{"compound": "a free-standing (101) film of 2 cation layers cut from tetragonal (P42/nmc) HfO2", "system": "indexed on a 3.6 × 3.6 × 5.2 Å cell, bare", "method": "HSE06 on r²SCAN+rVV10 geometries", "remark": "this method missed its lab check; the k-mesh can miss a band edge", "ionisation energy (from the bulk band edge, mean of both faces) [eV]": 8.41}
{"compound": "Pca2_1 ZrO2 (011) slab in vacuum (8 cation layers)", "system": "polar axis [001], H2O-covered surfaces (4 H2O/38 Å² each)", "method": "one-shot HSE06 on r²SCAN+rVV10 orbitals and geometries", "remark": "not checked against measurements; some molecules are loosely bound and turn easily; sensitive to the arrangement of H; the k-mesh can miss a band edge", "ionisation energy (polarization's positive face) [eV]": 5.95, "ionisation energy (polarization's negative face) [eV]": 6.82, "electron affinity (polarization's positive face) [eV]": 1.64, "electron affinity (polarization's negative face) [eV]": 2.51, "calculated band gap (counting any surface states) [eV]": 4.32}
{"compound": "a free-standing (001) film of 6 cation layers cut from tetragonal (P42/nmc) Hf0.5Zr0.5O2", "system": "indexed on a 3.6 × 3.6 × 5.2 Å cell, Hf and Zr in alternate planes, at -3% biaxial strain, bare", "method": "r²SCAN+rVV10", "remark": "not checked against measurements; the k-mesh can miss a band edge", "ionisation energy (mean of both faces) [eV]": 8.00, "electron affinity (mean of both faces) [eV]": 3.64, "calculated band gap (counting any surface states) [eV]": 4.36}